PBEsol run on NbMoO5 (Amm2) finished: volume per atom = 13.4 A^3/atom
PET-OMAD-S (machine-learned potential) run on Sn4PbGeSe6 (C2/m) finished: volume per atom = 25.9 A^3/atom